DFT results

compound & space group & method & optical absorption per unit volume of a small spherical particle in water between 400 and 700 nm [μm²/μm³] & optical absorption per unit volume of a small spherical particle in water between 700 and 1350 nm [μm²/μm³] \\
\hline
Zn7Ga6 & R-3m & DFT (r2SCAN) & 3.6 & 0.87 \\
MgInGa & F-43m, cubic & DFT (r2SCAN) & 6.7 & 3.7 \\
Y2Mn5B4 & Fmmm & DFT (r2SCAN) & 15 & 5.6 \\
Ca$_2$Ir$_3$AuGe$_4$ & P-4m2, tetragonal & DFT (r2SCAN) & 27 & 4.1 \\
Y$_5$AsP$_4$ & Immm, orthorhombic & DFT (r2SCAN) & 12 & 4.0 \\
WMoCr & P3m1 & DFT (r2SCAN) & 8.6 & 3.3 \\
La$_2$Pt$_4$CuGe$_3$ & P-4m2, tetragonal & DFT (r2SCAN) & 19 & 7.2 \\
CoPd$_2$Ag & R-3m, rhombohedral & DFT (r2SCAN) & 16 & 4.5 \\
Ag2RhGa & P4/mmm & DFT (r2SCAN) & 17 & 5.4 \\
AuGe$_3$Te$_4$ & Imm2, orthorhombic & r2SCAN+rVV10 & 7.9 & 2.0 \\
Y3Ir2Si2 & Cmcm & DFT (r2SCAN) & 16 & 5.7 \\
NbSn3 & Imm2 & DFT (r2SCAN) & 7.5 & 4.4 \\